r²SCAN on HSE06 geometries run on wurtzite GaN [P6_3mc], Mn–Ge defect pair (Mn_Ga–Ge_Ga), charge 0, spin 5/2, about C1 symmetry, nucleus: Mn with 4 N at 2.06 to 2.11 Å, part of the defect and with the most spin (remark: transition-metal guests' couplings missed their lab check; the orbital term is left out, and may be large) finished: isotropic ⁵⁵Mn hyperfine coupling a = -73.9 MHz, axial ⁵⁵Mn hyperfine coupling b (A∥ = a + 2b) = -0.93 MHz